Simulation summary

tetragonal tungsten disilicide, molybdenum-on-tungsten substitution (Mo_W), 1 in 9 by DFT-PBE => electronic density of states near the Fermi level (within about 0.4 eV) 0.137 states/eV per atom
NaCl-type tin arsenide, (001) slab, 14.3 Å film by DFT-PBE (remark: doubtful) => electronic density of states near the Fermi level (within about 0.2 eV) 0.396 states/eV per atom
yttrium nitride (P63/mmc), neutral yttrium monovacancy (V_Y), 48-atom cell, N-rich by AM05 (remark: doubtful: it includes the strain energy of another functional's geometry) => defect formation energy 5.53 eV
Al5GaP6 (P31m) by MACE-MPA-0 (machine-learned potential) => E_mix (ref. GaP and AlP, both P63mc) 2.229 meV/atom
ordered In0.5Ga0.5N (P-4m2) by PBEsol+D3(BJ) => Θ_D (elastic) 460.2 K
Al2GeO7Si (Cm), (010) slab, 11.8 Å film by DFT-PBEsol => theoretical lowest direct band-gap energy E_dir 3.022 eV
HgPb3SeTe3 (Amm2), (010) slab, 6.1 Å film by DFT-PBEsol => ionization potential (IP) 4.53 eV
C3Ta2Ti (I4/mmm), (001) slab, 13.2 Å film by DFT (LDA) => electronic density of states near the Fermi level (within about 0.2 eV) 0.328 states/eV per atom
aluminum, indium on a lattice site (In_Al), 6.25% In by rev-vdW-DF2 => electronic density of states near the Fermi level (within about 0.4 eV) 0.400 states/eV per atom
ordered Ga0.5Al0.5Sb (Pmc21), (010) slab, 22.5 Å film by HSE06@PBE => conduction band minimum below the vacuum level 3.77 eV
NbS2Se2W (P-6m2), bromine-on-sulfur substitution (Br_S), 1 in 8 by rev-vdW-DF2 => cell length a 3.309 angstrom, unit cell dimension c 12.60 angstrom, average distance from the dopant site to its 3 nearest neighbors 2.641 angstrom, volume change per atom 0.185 %
GeN4O2Si2Ti (P1) by DFT-PBEsol => mean high-frequency relative permittivity 4.257